DFT-LDA run on MgV₂Ga₄ in I4/mmm finished: density of states within about 0.2 eV of the Fermi energy = 0.529 states/eV per atom
MS0 run on HfZrV2Ge2 in I4mm finished: density of states within about 0.2 eV of the Fermi energy = 0.493 states/eV per atom
LDA (VWN) run on AuIn₂Pd₂Sb in R-3m finished: density of states within about 0.2 eV of the Fermi energy = 0.489 states/eV per atom
r2SCAN meta-GGA run on ZnP₂ in P6₃/mmc (remark: doubtful) finished: density of states within about 0.2 eV of the Fermi energy = 0.342 states/eV per atom
r2SCAN+D3(BJ)-ATM run on rutile-type RuO₂, shear strain of +3.38% between the [100] and [001] directions finished: density of states within about 0.2 eV of the Fermi energy = 0.504 states/eV per atom, Drude ħω_p (rms average over x, y and z) = 3.437 eV, direction-averaged ρλ = 13.73 10⁻¹⁶ Ω m², elastic strain energy = 4.496 meV atom⁻¹, shear component of the stress tensor = 4.132 GPa; vs experimental value: unstrained RuO2 (P42/mnm): plasma energy = 5.22 eV (Drude term of Drude-Lorentz fit, bulk)
HSE06 hybrid DFT run on SrPdCu₄ in F-43m finished: density of states within about 0.2 eV of the Fermi energy = 0.176 states/eV per atom
TM run on Co₂GaGe in Fm-3m, (001)-plane biaxial strain: +4.5% finished: density of states within about 0.2 eV of the Fermi energy = 0.405 states/eV per atom, mean Fermi velocity ⟨vF⟩ = 4.706 10⁵ m/s, degree of spin polarisation around EF = 33.69 %, largest atomic spin magnetic moment = 0.714 μ_B, elastic strain energy = 39.01 meV atom⁻¹, mean in-plane stress (negative in compression) = 11.59 GPa
OFR2 run on ScSbS₂ in C2/c finished: density of states within about 0.2 eV of the Fermi energy = 0.154 states/eV per atom
DFT (PBEsol) run on Nb4CuIn in I422 finished: density of states within about 0.2 eV of the Fermi energy = 0.852 states/eV per atom, modulus of rigidity (Hill average) = 70.86 GPa, E_Hill = 186.8 GPa, elastic tensor component C11 = 247.1 GPa, elastic tensor component C12 = 143.7 GPa, elastic tensor component C13 = 123.0 GPa
optB86b-vdW run on WTi₄C₅ in P-6m2 finished: density of states within about 0.2 eV of the Fermi energy = 0.451 states/eV per atom
r2SCAN meta-GGA run on Ti₂PtPdCu₂Al₂ in P-4m2 finished: density of states within about 0.2 eV of the Fermi energy = 0.438 states/eV per atom
r2SCAN meta-GGA run on AuNiSn in P4/nmm, lattice fixed to that of CuNiSn finished: density of states within about 0.2 eV of the Fermi energy = 0.528 states/eV per atom, Drude ħω_p (rms average over x, y and z) = 6.987 eV, ħω_p,ab = 6.867 eV, Drude plasma energy ħω_p along the c axis = 7.221 eV, direction-averaged ρλ = 8.059 10⁻¹⁶ Ω m², basal-plane ρλ = 7.886 10⁻¹⁶ Ω m²
DFT-LDA run on V₂Fe in P-3m1 finished: density of states within about 0.2 eV of the Fermi energy = 0.613 states/eV per atom
DFT (PBEsol) run on Rh2PtCuAl4 in C222 finished: density of states within about 0.2 eV of the Fermi energy = 0.304 states/eV per atom, modulus of rigidity (Hill average) = 87.86 GPa, E_Hill = 227.6 GPa, polycrystalline Poisson's ratio ν (Hill average) = 0.295, vL (polycrystal) = 5.875 km/s, transverse elastic wave velocity in the polycrystal = 3.168 km/s
DFT (PBEsol) run on Mn₂As in P4/nmm, uniaxial [100] strain of +3%, laterally clamped finished: density of states within about 0.2 eV of the Fermi energy = 0.551 states/eV per atom, degree of spin polarisation around EF = -38.47 %, largest atomic spin magnetic moment = 2.985 μ_B, elastic strain energy = 6.340 meV atom⁻¹, uniaxial tensile stress (negative in compression) = 5.164 GPa; vs experimental value: unstrained Mn2As (tetragonal, P4/nmm): ordered moment = 3.7 μB (powder, for Mn, Mn(I) site, neutron diffraction)
DFT-LDA run on TaNb₂C₂ in Immm, lattice fixed to that of ZrNb₂C₂ finished: density of states within about 0.2 eV of the Fermi energy = 0.461 states/eV per atom